{"formula": "Y2MgVO6", "sg": "P21/c", "case": "(111) surface, ending in 3 O over O", "xc": "r2SCAN+U", "on-site magnetic moment μ of the outermost V atoms [μB]": 0.73}
{"formula": "monoclinic Ba1 O8 P2 Ta1", "sg": "C2/m", "case": "Ba diffusion via vacancies, ion charge: 2, path: the easiest", "xc": "r2SCAN on a learned potential's paths", "migration barrier [eV]": 1.77}